[r2SCAN+rVV10] AgSe2Sn2Te (Cmc21): mean Bader effective charge Q_B of Ag = 0.24 e, mean Bader effective charge Q_B of Sn = 0.87 e, mean Bader effective charge Q_B of Te = -0.48 e, mean Bader effective charge Q_B of Se = -0.75 e
[DFT-r2SCAN] BiGe2Pd7 (I4/mmm): mean Bader effective charge Q_B of Pd = -0.23 e, mean Bader effective charge Q_B of Ge = 0.51 e, mean Bader effective charge Q_B of Bi = 0.58 e
[DFT-r2SCAN] C3Ga3Hf2Zr4 (C2/c): mean Bader effective charge Q_B of Hf = 1.66 e, mean Bader effective charge Q_B of Zr = 1.66 e, mean Bader effective charge Q_B of Ga = -1.10 e, mean Bader effective charge Q_B of C = -2.22 e
[DFT-r2SCAN] EuSi6 (Cmcm): mean Bader effective charge Q_B of Eu = 1.34 e, mean Bader effective charge Q_B of Si = -0.22 e
[r2SCAN+rVV10] Ac2Br8Sn (C2/m): mean Bader effective charge Q_B of Ac = 2.16 e, mean Bader effective charge Q_B of Sn = 1.21 e, mean Bader effective charge Q_B of Br = -0.69 e
[r2SCAN+U] Mg2MnO4 (Cmmm): mean Bader effective charge Q_B of Mg = 1.76 e, mean Bader effective charge Q_B of Mn = 1.96 e, mean Bader effective charge Q_B of O = -1.37 e
[r2SCAN+rVV10] C4H20B6N2O14 (P-1): mean Bader effective charge Q_B of C = 0.30 e, mean Bader effective charge Q_B of H = 0.39 e, mean Bader effective charge Q_B of B = 2.43 e, mean Bader effective charge Q_B of O = -1.52 e, mean Bader effective charge Q_B of N = -1.16 e
[DFT-r2SCAN] TiP-type AsHf: mean Bader effective charge Q_B of Hf = 1.69 e, mean Bader effective charge Q_B of As = -1.69 e
[r2SCAN+rVV10] Ba6BiSb2As (P21/c): mean Bader effective charge Q_B of Ba = 1.27 e, mean Bader effective charge Q_B of Bi = -1.84 e, mean Bader effective charge Q_B of Sb = -1.92 e, mean Bader effective charge Q_B of As = -1.92 e
[DFT-r2SCAN] LaAu3 (Fm-3m): mean Bader effective charge Q_B of La = 1.71 e, mean Bader effective charge Q_B of Au = -0.57 e
[DFT-r2SCAN] Ir3Sn5Sr2 (Ibam): mean Bader effective charge Q_B of Sr = 1.39 e, mean Bader effective charge Q_B of Ir = -1.31 e, mean Bader effective charge Q_B of Sn = 0.23 e
[DFT-r2SCAN] Sr(OH)F (Pmn21): mean Bader effective charge Q_B of Sr = 1.68 e, mean Bader effective charge Q_B of O = -1.39 e, mean Bader effective charge Q_B of H = 0.57 e, mean Bader effective charge Q_B of F = -0.86 e
[DFT-r2SCAN] Fe2RaS4 (I4/m): mean Bader effective charge Q_B of Ra = 1.62 e, mean Bader effective charge Q_B of Fe = 1.08 e, mean Bader effective charge Q_B of S = -0.94 e
[DFT-r2SCAN] Ca3Zn2Ga (P4/mmm): mean Bader effective charge Q_B of Ca = 1.29 e, mean Bader effective charge Q_B of Zn = -1.25 e, mean Bader effective charge Q_B of Ga = -1.39 e
[DFT-r2SCAN] Ga3IrZr3 (Cmcm): mean Bader effective charge Q_B of Zr = 1.42 e, mean Bader effective charge Q_B of Ir = -1.74 e, mean Bader effective charge Q_B of Ga = -0.84 e
[r2SCAN+rVV10] Sr3Zn2Bi4 (C2/m): mean Bader effective charge Q_B of Sr = 1.38 e, mean Bader effective charge Q_B of Zn = 0.09 e, mean Bader effective charge Q_B of Bi = -1.08 e
[DFT-r2SCAN] B6Nb2V (P6/mmm): mean Bader effective charge Q_B of Nb = 1.44 e, mean Bader effective charge Q_B of V = 1.28 e, mean Bader effective charge Q_B of B = -0.69 e
[DFT-r2SCAN] AgFeSc3 (P21/m): mean Bader effective charge Q_B of Sc = 1.30 e, mean Bader effective charge Q_B of Fe = -1.73 e, mean Bader effective charge Q_B of Ag = -2.16 e
[DFT-r2SCAN] O4ScY (Cm): mean Bader effective charge Q_B of Y = 2.22 e, mean Bader effective charge Q_B of Sc = 2.11 e, mean Bader effective charge Q_B of O = -1.08 e
[r2SCAN+rVV10] AuBa2Zn (R3m): mean Bader effective charge Q_B of Ba = 0.83 e, mean Bader effective charge Q_B of Au = -1.37 e, mean Bader effective charge Q_B of Zn = -0.29 e
[DFT-r2SCAN] Ca3ScGa4 (P4/mmm): mean Bader effective charge Q_B of Ca = 1.29 e, mean Bader effective charge Q_B of Sc = 1.41 e, mean Bader effective charge Q_B of Ga = -1.32 e
[DFT-r2SCAN] Hf3NTi (Pm-3m): mean Bader effective charge Q_B of Hf = 0.60 e, mean Bader effective charge Q_B of Ti = 0.34 e, mean Bader effective charge Q_B of N = -2.15 e
[DFT-r2SCAN] Ag8CaZn4 (I4/mmm): mean Bader effective charge Q_B of Ca = 1.44 e, mean Bader effective charge Q_B of Ag = -0.26 e, mean Bader effective charge Q_B of Zn = 0.15 e
[DFT-r2SCAN] Ca3In2Ni4 (C2/m): mean Bader effective charge Q_B of Ca = 1.34 e, mean Bader effective charge Q_B of Ni = -0.81 e, mean Bader effective charge Q_B of In = -0.39 e